Task: estimate the PET-MAD result for LuIrSi (Pnma) (temperature: 1200).
Answer: mean CLTE, 300 K to 1200 K (MD, universal potential) 11.7 ×10⁻⁶ K⁻¹ and max-to-min spread Δα of the unit-cell axial expansivities between 300 and 1200 K in MD simulations using a universal potential 5.4 ×10⁻⁶ K⁻¹